Calculated properties

When the reaction O-H* + MoO2Br2 → O-MoO2Br* + HBr at a full inhibitor layer of bis(dimethylamino)dimethylsilane (bound by SiMe2(NMe2)2 + H* → SiC4H12N* + C2H7N; 1.8 per nm²) on amorphous Al2O3 with 7.2 OH per nm² (1.11 nm² cell) is calculated with rev-vdW-DF2//r²SCAN+rVV10 (remark: not checked against measurements; one patch of a glass that a learned potential made; the slab has a lower form), the reaction energy (from the separated reactants to the separated products) is -0.05 eV.